DFT results

## V_O in a-In-Zn-O (In:Zn = 1:5), electron chemical potential at the CBM, ½O2 as the reservoir
HSE results
remark: a learned potential made the glass; not checked against measurements; some of its traps are shallow in r2SCAN, and may ionise in a larger cell
standard deviation over sites of the formation energy (charge 0): 0.21 eV

## oxygen vacancy in amorphous In–Ga–Zn–O (In:Ga:Zn = 1:4:1), electron chemical potential at the CBM, ½O2 as the reservoir
HISS results
remark: a learned potential made the glass; not checked against measurements; some of its traps are shallow in r2SCAN, and may ionise in a larger cell
standard deviation over sites of the formation energy (charge 0): 0.42 eV

## O vacancy filled by one H in amorphous In-Ga-Zn oxide, In:Ga:Zn atomic ratio 5:1:3, Fermi level at the CB minimum, reservoirs ½O2 and ½H2
HISS results
remark: a learned potential made the glass; not checked against measurements
standard deviation over sites of the formation energy (charge +1): 0.39 eV

## O-site F dopant in amorphous InGaZnO (In/Ga/Zn = 2/3/1), Fermi level at the CB minimum, reservoirs ½F2 and ½O2
HISS results
remark: a learned potential made the glass; not checked against measurements; some of its traps are shallow in r2SCAN, and may ionise in a larger cell
standard deviation over sites of the formation energy (charge -1): 0.73 eV

## Cl dopant at the O site of amorphous In-Zn-O with cation ratio In:Zn = 1:3, Fermi level at the CB minimum, reservoirs ½Cl2 and ½O2
HISS results
remark: a learned potential made the glass; not checked against measurements; the sites that gave a value needn't be typical; some sites trap no further electrons; some of its traps are shallow in r2SCAN, and may ionise in a larger cell
standard deviation over sites of the formation energy (charge -1): 0.76 eV

## O-site N dopant in amorphous InGaZnO (In/Ga/Zn = 3/1/1), Fermi level at the CB minimum, reservoirs ½N2 and ½O2
HSE06 (relaxed in HSE06) results
remark: a learned potential made the glass; not checked against measurements, and a related check on crystals missed
standard deviation over sites of the formation energy (charge +1): 0.49 eV
standard deviation over sites of the formation energy (charge 0): 0.28 eV
standard deviation over sites of the formation energy (charge -1): 0.23 eV

## oxygen vacancy (V_O) in amorphous InGaZnO4 quenched at 3 K/ps, electron chemical potential at the CBM, ½O2 as the reservoir
DD-PBE0 results
remark: a learned potential made the glass; not checked against measurements
standard deviation over sites of the formation energy (charge +2): 0.80 eV

## F dopant at the O site of amorphous In-Ga-O with cation ratio In:Ga = 1:2, Fermi level at the CB minimum, reservoirs ½F2 and ½O2
HSE results
remark: a learned potential made the glass; not checked against measurements; some sites trap no further electrons
standard deviation over sites of the formation energy (charge +1): 0.35 eV

## O-site Cl dopant in amorphous InGaZnO (In/Ga/Zn = 1/1/2), Fermi level at the CB minimum, reservoirs ½Cl2 and ½O2
HSE06 (relaxed in HSE06) results
remark: a learned potential made the glass; not checked against measurements; some of its traps are shallow in r2SCAN, and may ionise in a larger cell
standard deviation over sites of the formation energy (charge -1): 1.18 eV

## O-site N dopant in amorphous InGaZnO (In/Ga/Zn = 2/1/2), Fermi level at the CB minimum, reservoirs ½N2 and ½O2
HSE results
remark: a learned potential made the glass; not checked against measurements, and a related check on crystals missed
standard deviation over sites of the formation energy (charge +1): 0.44 eV
standard deviation over sites of the formation energy (charge -1): 0.28 eV

## O vacancy filled by one H in amorphous In-Ga-Zn oxide, In:Ga:Zn atomic ratio 1:2:1, Fermi level at the CB minimum, reservoirs ½O2 and ½H2
HSE results
remark: a learned potential made the glass; not checked against measurements; some of its traps are shallow in r2SCAN, and may ionise in a larger cell
standard deviation over sites of the formation energy (charge -1): 0.53 eV

## interstitial H in amorphous In-Zn oxide (In:Zn = 5:1), Fermi level at the conduction band minimum, against ½H2
HSE06 (relaxed in HSE06) results
remark: a learned potential made the glass; not checked against measurements
standard deviation over sites of the formation energy (charge +1): 0.26 eV
standard deviation over sites of the formation energy (charge -1, counting only the hydride at -1): 0.36 eV